DFT results

zincblende GaP (space group F-43m, no. 216), niobium at the gallium position (Nb_Ga), charge +1, spin 1/2, about D2d symmetry, nucleus: P with 4 Ga at 2.35 to 2.36 Å, 5.96 Å from the atom with the most spin, mean of 8 alike / hybrid DFT (HSE06) (remark: the isotropic part lacks core polarization) / smallest-magnitude principal value of the ³¹P hyperfine tensor 4.41 MHz / ³¹P principal hyperfine coupling constant (intermediate in magnitude) 4.59 MHz / ³¹P A-tensor principal component of greatest magnitude 7.02 MHz
4H-SiC, phosphorus-phosphorus pair (P_C–P_Si), 4H polytype, charge +1, spin 1/2, on the hexagonal site of C and the quasi-cubic site of Si, about Cs symmetry, nucleus: P with 3 Si at 2.15 to 2.17 Å and 1 P at 2.20 Å, part of the defect, 2.2 Å from the atom with the most spin / hybrid DFT (HSE06) (remark: this charge is never the stable one; the isotropic part lacks core polarization) / smallest-magnitude principal value of the ³¹P hyperfine tensor 348 MHz / ³¹P principal hyperfine coupling constant (intermediate in magnitude) 349 MHz / ³¹P A-tensor principal component of greatest magnitude 412 MHz